TiRu2Ge, slab cut parallel to the (110) plane, ~8 Å thick, outermost Ge replaced by Pb by GGA-PBEsol => E_vac − EF 4.2 eV
AuAg in Pmma, (001) surface plane, 5.0 Å thick film by r²SCAN (remark: doubtful) => E_vac − EF 4.9 eV